{"formula": "amorphous InGaZnO4 (cooled at 3 K/ps)", "case": "Ga atom (bonded to 4 O; 2.37 Å from the defect) at interstitial H (charge +1; as a hydroxyl; nearest metals Ga at 2.3 Å, Ga at 2.4 Å, In at 2.6 Å, Ga at 3.0 Å and Ga at 3.0 Å)", "xc": "LAK on r2SCAN geometries", "remark": "such values missed their lab check; a learned potential made the glass", "⁷¹Ga quadrupole coupling C_Q (eQV_zz/h) [MHz]": -28.9}